formula & symmetry & functional & E$_f$ [eV atom⁻¹] \\
\hline
InGa$_2$Al$_2$P$_5$ & #8 & MACE-MPA-0 (machine-learned potential) & -0.46 \\